First-principles data

LAK predicts that CsRbY2Cd2N4 [P222] (remark: doubtful: it includes the strain energy of another functional's geometry) has an E_mix (ref. RbYCdN2 and CsYCdN2, both P222) of 6.154 meV atom⁻¹.